Simulation summary

Zr5TaSi4 (zirconium tantalum silicide) [P4/m], (201) surface
functional: DFT (r2SCAN)
γ_surf: 2.07 J/m^2

PtCr2O8 [C2/m], scheme: MBD-FI, parts: layers
functional: HSE06 without dispersion (on r²SCAN+rVV10's structures)
E_exf (HSE06, no dispersion): -8.4 meV Å⁻²

intermetallic Pt8Sn [I4/mmm]
functional: DFT (r2SCAN)
bulk modulus B_0: 252 GPa

intermetallic Cs3Ag3Bi2 [R-3m]
functional: r²SCAN+rVV10
remark: with most of the surface rearranged
crystal elongation from the Wulff construction: 1
flatness of the minimum-surface-energy crystal shape: 1.47
percentage of total facet area from the dominant form in the equilibrium morphology: 36 %
Wulff-averaged surface energy: 0.36 J/m^2
5 nm particle formation energy: -0.220 eV per atom
particle sphericity from the Wulff construction: 0.89

HfSe3 (hafnium triselenide) [P21/m]
functional: HSE06+D3
theoretical min. direct gap: 1.04 eV
bandgap calculated with spin–orbit coupling (SOC): 0.54 eV
ρ: 7.75 g/cm^3
energy relative to competing phases: -58 meV/atom
measured: optical gap = 1.02 eV (ZrSe3 type, diffuse reflectance spectroscopy)

LiTbO2 (lithium terbium oxide) [Pnma]
functional: hybrid DFT (HSE06)
remark: 4f levels left out
theoretical min. direct gap: 6.25 eV

CaMn2O4 marokite
functional: DFT (r2SCAN)
bulk modulus B_0: 125 GPa

In [I4/mmm]
functional: DFT (r2SCAN)
ρ: 7.25 g/cm^3
cohesive energy: 2.40 eV per atom
density of states at the Fermi level: 0.409 per eV per atom
measured: density = 7.31 g/cm³ (distorted ccp), cohesive energy = 58 kcal/mol, or 2.52 eV per atom (298 K)

Zr5Sn3N (zirconium tin nitride) [P63/mcm], (0001) surface
functional: DFT (r2SCAN)
γ_surf: 1.55 J/m^2

intermetallic NdNi2Sn2 [P4/nmm]
functional: DFT (r2SCAN)
remark: 4f moments left out
magnetic moment per atom: 0.00 Bohr magnetons per atom

MgZn2Se3 (magnesium zinc selenide) [Cc], Li on the Mg site
functional: the study of a defect (r²SCAN, against HSE06's band edges, with one trapped carrier's self-interaction removed)
defect formation energy E_f (E_F at midgap, most favorable chemical potentials): 0.03 eV

Sr4Nb5O15 (strontium niobium oxide) [C2/m]
functional: r²SCAN+rVV10
shear modulus of elasticity: 104 GPa
E: 266 GPa